Computed values

rev-vdW-DF2 predicts that the surface reaction SiH$_3$* → SiH$_2$* + H* on the Si-terminated IrSi(011) surface (axes b < a < c) (remark: this method missed its lab check; the saddle is mainly another motion than the bond's breaking; further bonds break past the saddle) has an activation barrier relative to the adsorbed reactant of 0.46 eV. rev-vdW-DF2 predicts that H loss from adsorbed CNH to give CN* and H* on β-Mo$_2$N(001) with Mo/N termination (remark: this method missed its lab check; the program warned about an electronic state) has an activation barrier relative to the adsorbed reactant of 0.84 eV. RPBE//rev-vdW-DF2 gives Mo(NO)* → Mo* + NO* on the Mo(321) surface (remark: a ligand is bound by another atom than usual) an activation barrier relative to the adsorbed reactant of 0.53 eV. RPBE//rev-vdW-DF2 gives the reaction Ti(N(CH3)2)(NH3)(Cp)* → Ti(HN(CH3)2)(NH2)(Cp)* on N/Ti-terminated TiN(100) (remark: further bonds break past the saddle) an activation barrier relative to the adsorbed reactant of 1.07 eV. r²SCAN+rVV10//rev-vdW-DF2 predicts that the reaction CHCHCCCHCHC* → CCHCHC* + CHCHC* on Ir(211) (remark: the same calculation in rev-vdW-DF2 missed its lab check) has an activation barrier relative to the adsorbed reactant of 1.26 eV. r²SCAN+rVV10//rev-vdW-DF2 gives AlH$_3$* → AlH$_2$* + H* on Ru(0001) (remark: the same calculation in rev-vdW-DF2 missed its lab check) an activation barrier relative to the adsorbed reactant of 0.09 eV and a transition-state energy relative to the gas-phase reactant of -4.07 eV. rev-vdW-DF2 gives the reaction Ni(dmap)2* → Ni(CH3N(CH3)CHCH(CH3)O)(dmap)* + H* on Si-terminated NiSi2(111) (dmap: 1-dimethylamino-2-propoxide) (remark: this method missed its lab check) an activation barrier relative to the adsorbed reactant of 2.01 eV and a transition-state energy relative to the gas-phase reactant of 0.51 eV. r²SCAN+rVV10//rev-vdW-DF2 gives the reaction cyclo[CH2CHCHCHCHCH]* → C6H6* + H* on Si-terminated TiSi(210) (axes b < c < a) (remark: the same calculation in rev-vdW-DF2 missed its lab check) an activation barrier relative to the adsorbed reactant of 0.50 eV. r²SCAN+rVV10//rev-vdW-DF2 gives CO$_2$* → CO* + O* on the Si-terminated NbSi$_2$(10$\bar{1}$2) surface (remark: the same calculation in rev-vdW-DF2 missed its lab check; the surface itself rearranges) an activation barrier relative to the adsorbed reactant of 0.15 eV. optB88-vdW//rev-vdW-DF2 predicts that HCl* dissociation to Cl* and H* on the Al/Ni-terminated NiAl(110) surface (remark: the same calculation in rev-vdW-DF2 missed its lab check) has an activation barrier relative to the adsorbed reactant of 0.19 eV and a transition-state energy relative to the gas-phase reactant of -0.08 eV. r²SCAN+rVV10//rev-vdW-DF2 predicts that the reaction SiH2N(CH3)2* → SiHN(CH3)2* + H* on Si-terminated ZrSi2(021) (axes c < a < b) (remark: the same calculation in rev-vdW-DF2 missed its lab check) has an activation barrier relative to the adsorbed reactant of 0.47 eV. RPBE//rev-vdW-DF2 gives the reaction cyclo[C(CH3)(O)CHCHCHCH]* → CH3C(O)CHCHCHCH* on Rh(111) an activation barrier relative to the adsorbed reactant of 0.70 eV. rev-vdW-DF2 predicts that SiHF* → SiH* + F* on the Si-terminated Mo$_5$Si$_3$(110) surface (remark: this method missed its lab check) has an activation barrier relative to the adsorbed reactant of 0.81 eV. rev-vdW-DF2 gives SiH$_3$CH$_3$* → SiH$_2$CH$_3$* + H* on W(110) (remark: this method missed its lab check; it probably has a faster way to split) an activation barrier relative to the adsorbed reactant of 0.02 eV and a transition-state energy relative to the gas-phase reactant of -2.82 eV. r²SCAN+rVV10//rev-vdW-DF2 gives the reaction CH2N* → CH2* + N* on Hf/N-terminated HfN(100) (remark: the same calculation in rev-vdW-DF2 missed its lab check; the program warned about an electronic state) an activation barrier relative to the adsorbed reactant of 1.50 eV. r²SCAN+rVV10//rev-vdW-DF2 gives the reaction Mo((CH3)3CN)2(N(CH3)2)2* → Mo((CH3)3CN)(N(CH3)2)2* + (CH3)3CN* on Si-terminated tetragonal MoSi2(112) (remark: the same calculation in rev-vdW-DF2 missed its lab check; only an estimate, as no saddle converged) an activation barrier relative to the adsorbed reactant of 1.88 eV and a transition-state energy relative to the gas-phase reactant of -1.59 eV. RPBE//rev-vdW-DF2 gives the decomposition of surface-bound CCHCHCHCHC to surface-bound CHCHCHC and CHC on silicon-terminated C54-TiSi$_2$(111) (remark: the barrier may be far too high, as the path may not begin at the reactant's lowest pose) an activation barrier relative to the adsorbed reactant of 1.14 eV. RPBE//rev-vdW-DF2 gives loss of one H atom from adsorbed AlHCl2 to the surface, forming AlCl2* and H*, on Al-terminated RuAl(100) an activation barrier relative to the adsorbed reactant of 1.06 eV and a transition-state energy relative to the gas-phase reactant of -0.77 eV. optB88-vdW//rev-vdW-DF2 gives the elementary step SiCl$_2$F* → SiCl$_2$* + F* on the Ni-terminated (100) surface of δ-Ni$_2$Si (axes b < a < c) (remark: the same calculation in rev-vdW-DF2 missed its lab check) an activation barrier relative to the adsorbed reactant of 1.16 eV. rev-vdW-DF2 predicts that the reaction Ru(chd)(CO)3* → Ru(cyclo[CH2CHCHCHCHCH])(CO)3* + H* on Ru/Si-terminated CsCl-type RuSi(110) (chd: 1,3-cyclohexadiene) (remark: this method missed its lab check; the barrier may be too low, as DFT didn't follow the whole path) has an activation barrier relative to the adsorbed reactant of 0.89 eV and a transition-state energy relative to the gas-phase reactant of 0.26 eV. r²SCAN+rVV10//rev-vdW-DF2 gives SiCl$_3$CH$_3$* → SiCl$_2$CH$_3$* + Cl* on the Si-terminated Mo$_3$Si(110) surface (remark: the same calculation in rev-vdW-DF2 missed its lab check) an activation barrier relative to the adsorbed reactant of 0.42 eV and a transition-state energy relative to the gas-phase reactant of -0.09 eV. r²SCAN+rVV10//rev-vdW-DF2 predicts that CNH$_2$* → NH$_2$* + C* on Al-terminated Al$_3$Ta(110) (remark: the same calculation in rev-vdW-DF2 missed its lab check) has an activation barrier relative to the adsorbed reactant of 0.85 eV. rev-vdW-DF2 predicts that the reaction W(cyclo[CCHCHCHCHCH])(C6H6)* → W(C6H6)* + cyclo[CCHCHCHCHCH]* on Si-terminated tetragonal WSi2(112) (remark: this method missed its lab check) has an activation barrier relative to the adsorbed reactant of 0.21 eV. rev-vdW-DF2 predicts that the loss of one F atom from adsorbed CH$_3$F to the Ni/Si-terminated NiSi(111) surface, leaving CH$_3$* and F* (remark: this method missed its lab check; a structure isn't fully relaxed) has an activation barrier relative to the adsorbed reactant of 0.41 eV and a transition-state energy relative to the gas-phase reactant of 0.16 eV.